ωB97X-D3(BJ) predicts that the gas-phase oxidative-addition pathway from CuCl + CH$_4$ to CuH(CH$_3$)Cl has a ΔS‡(298 K, 1 bar) from separated reactants on the triplet surface of -81.4 J/(mol K) and a ΔZPE‡ relative to separated reactants (triplet path) of -17.6 kJ mol⁻¹.
ωB97X-D3(BJ) gives the gas-phase abstraction WH2Cp2 + Cl → WHCp2 + HCl an entropy of activation at 298 K with respect to the free reactants (doublet channel, 1 bar standard state) of -108.6 J/(mol K) and a ΔZPE‡ (doublet, relative to separated reactants) of -6.5 kJ mol⁻¹.
ωB97X-D3(BJ) gives the protonolysis reaction SiCl$_4$(g) + H$_2$O$_2$(g) → SiCl$_3$OOH(g) + HCl(g) a ΔS‡(298 K, 1 bar) relative to separated reactants on the singlet surface of -152.5 J/(mol K) and a zero-point energy correction to the activation enthalpy from separated reactants (singlet pathway) of -6.0 kJ mol⁻¹.
ωB97X-D3(BJ) gives the gas-phase abstraction SiH(CH3)3 + O → SiH(CH2)(CH3)2 + OH a ΔS‡(298 K, 1 bar) from separated reactants on the triplet surface of -109.5 J/(mol K) and a ΔZPE‡ relative to separated reactants (triplet path) of -15.7 kJ mol⁻¹.
ωB97X-D3(BJ) predicts that the gas-phase protolysis CoCp(CO)2 + CH3OH → Co(CH3O)(CO)2 + CpH has a ΔS‡(298 K, 1 bar) from separated reactants on the triplet surface of -134.5 J/(mol K) and a ΔZPE‡ relative to separated reactants (triplet path) of -16.7 kJ mol⁻¹.
ωB97X-D3(BJ) gives the formation of Ti(SiCl$_3$)Cl$_3$ from TiCl$_4$ and SiCl$_2$ via gas-phase insertion a ΔS‡(298 K, 1 bar) relative to separated reactants on the singlet surface of -146.5 J/(mol K) and a zero-point energy correction to the activation enthalpy from separated reactants (singlet pathway) of 1.5 kJ mol⁻¹.
ωB97X-D3(BJ) gives the protonolysis reaction NbF$_5$(g) + H$_2$O$_2$(g) → Nb(OOH)F$_4$(g) + HF(g) a ΔS‡(298 K, 1 bar) relative to separated reactants on the singlet surface of -155.8 J/(mol K) and a zero-point energy correction to the activation enthalpy from separated reactants (singlet pathway) of -3.1 kJ mol⁻¹.
ωB97X-D3(BJ) gives the gas-phase reaction WCl5 + HOSiH2OSiH2OH → W(OSiH2OSiH2OH)Cl4 + HCl (second reactant: a molecular model of a pair of neighbouring silanols; surface modeled: silica) an entropy of activation at 298 K with respect to the free reactants (doublet channel, 1 bar standard state) of -197.7 J/(mol K) and a ΔZPE‡ (doublet, relative to separated reactants) of -7.8 kJ mol⁻¹.
ωB97X-D3(BJ) gives the gas-phase silylation WH2Cp2 + SiH4 → WH(SiH3)Cp2 + H2 a ΔS‡(298 K, 1 bar) relative to separated reactants on the singlet surface of -155.4 J/(mol K) and a zero-point energy correction to the activation enthalpy from separated reactants (singlet pathway) of -0.7 kJ mol⁻¹.
ωB97X-D3(BJ) gives the gas-phase reaction Hf(CH3O)3Cp + SiH3NHSiH3 → Hf(N(SiH3)2)(CH3O)3 + CpH (second reactant: a molecular model of an imide bridge; surface modeled: silicon nitride) a ΔS‡(298 K, 1 bar) relative to separated reactants on the singlet surface of -211.6 J/(mol K) and a zero-point energy correction to the activation enthalpy from separated reactants (singlet pathway) of -7.8 kJ mol⁻¹.
ωB97X-D3(BJ) gives the gas-phase ligand-exchange reaction SiHCl$_3$ + Al(C$_2$H$_5$)$_3$ → SiCl$_3$CH$_2$CH$_3$ + AlH(C$_2$H$_5$)$_2$ a ΔS‡(298 K, 1 bar) relative to separated reactants on the singlet surface of -205.4 J/(mol K) and a zero-point energy correction to the activation enthalpy from separated reactants (singlet pathway) of 10.9 kJ mol⁻¹.
ωB97X-D3(BJ) gives the gas-phase ligand-exchange reaction SiCl(CH$_3$)$_3$ + Zn(C$_2$H$_5$)$_2$ → Si(CH$_2$CH$_3$)(CH$_3$)$_3$ + Zn(C$_2$H$_5$)Cl a ΔS‡(298 K, 1 bar) relative to separated reactants on the singlet surface of -193.3 J/(mol K) and a zero-point energy correction to the activation enthalpy from separated reactants (singlet pathway) of 5.7 kJ mol⁻¹.